Simulation summary

Ti substituting for Al at the coincidence interface of Al3Sc(111) with N-terminated TiN(111) (substituting on the most compressed Al site, one solute atom per 0.87 nm², matched at 1:4 surface cells, rotated by 0°, TiN strained by -3.4% and -3.4%) was studied in r2SCAN meta-GGA (remark: not checked against measurements; an idealized interface, with no sites tried inside the TiN), where its impurity segregation energy with respect to a substitutional lattice site in bulk Al3Sc (negative if bound) equals -1.58 eV.